First-principles data

Formula & Case & Theory & Remark & Initial-state gallium 1s core-electron binding energy minus its mean value in the film without defects [eV] & Initial-state Ga 1s core-level binding energy shift relative to the same atom in the defect-free structure [eV] \\
\hline
InGaZnO$_{4}$ in the amorphous phase & Ga atom (bonded to 5 O; to 4 O without the defect; 2.96 Å from the defect) at interstitial H (charge +1; as a hydroxyl; nearest metals Zn at 2.5 Å, In at 2.6 Å, Ga at 3.0 Å, In at 3.0 Å and In at 3.2 Å) & DFT-r2SCAN & not checked against measurements; a learned potential made the glass; includes a lasting rearrangement of the glass; without the cell's charged background, about 0.2 eV higher per unit of positive charge; with the core hole its sign may differ & -0.06 & -0.15 \\